Calculated properties

Li5CuO4 (C2/m) | DFT-PBEsol | calculated band-gap energy 1.0 eV
chalcopyrite MgGeP2, Zr substitutional on Mg, 1 in 10 | PBEsol+SOC | total spin magnetic moment of the cell 1.997 μB | maximum site-projected spin moment 0.692 μB | magnitude of the largest atomic orbital magnetic moment 0.022 μB